Simulation summary

[GGA-PBEsol] Cd2HgSTe2 in Imm2, -1.6% uniaxial strain along [001]: E_strain = 0.625 meV/atom, uniaxial stress σ (positive in tension) = -0.360 GPa
[PET-OMat-S (machine-learned potential)] HfNbO4 in R-3m, -3% biaxial strain in the (0001) plane, other dimensions held: E_strain = 39.78 meV/atom, mean in-plane stress σ_∥ (positive = tensile) = -20.68 GPa
[EAM (force field)] Fe3Co2Ni2 in Cm, monoclinic, under biaxial strain of +1.5% in the (010) plane: E_strain = 4.616 meV/atom, mean in-plane stress σ_∥ (positive = tensile) = 4.188 GPa
[PET-OMat-S (machine-learned potential)] hedenbergite (CaFeSi2O6), +2% biaxial strain parallel to (100), zero out-of-plane strain: E_strain = 6.273 meV/atom, mean in-plane stress σ_∥ (positive = tensile) = 4.081 GPa
[PET-OMat-S (machine-learned potential)] La4Ni3O10 in I4/mmm, -1.6% biaxial strain in the (001) plane: E_strain = 6.231 meV/atom, mean in-plane stress σ_∥ (positive = tensile) = -5.157 GPa
[CHGNet 0.3.0 (machine-learned potential)] In2GaAlAs4 in Pmm2, +2.4% biaxial strain in the (010) plane: E_strain = 4.351 meV/atom, mean in-plane stress σ_∥ (positive = tensile) = 1.087 GPa
[GGA-PBE] Si4GeC3 in P-43m, cubic, ε = +2% along [111], all other strain components zero: E_strain = 5.083 meV/atom, uniaxial stress σ (positive in tension) = 6.351 GPa
[MEAM (force field)] Mn3CoNi4 in Cmmm, -0.8% biaxial strain in the (001) plane (remark: doubtful: it relaxed to a cell whose proportions differ from the given one's by over 8%): E_strain = 1.378 meV/atom, mean in-plane stress σ_∥ (positive = tensile) = -2.417 GPa
[MEAM (force field)] FeCo3 in P4/mmm, tetragonal, under biaxial strain of -1% in the (001) plane: E_strain = 1.623 meV/atom, mean in-plane stress σ_∥ (positive = tensile) = -2.232 GPa
[PET-OMAD-S (machine-learned potential)] β-TaNO in P21/c, -3.6% uniaxial strain along [001]: E_strain = 16.58 meV/atom, uniaxial stress σ (positive in tension) = -13.15 GPa
[GGA-PBEsol] hexagonal Na3Sb in P63/mmc, +3% uniaxial strain along [1-100], other dimensions held: E_strain = 2.201 meV/atom, uniaxial stress σ (positive in tension) = 1.150 GPa
[GGA-PBEsol] In3GaN3As in P3m1, +2% biaxial strain in the (11-20) plane: E_strain = 5.515 meV/atom, mean in-plane stress σ_∥ (positive = tensile) = 3.112 GPa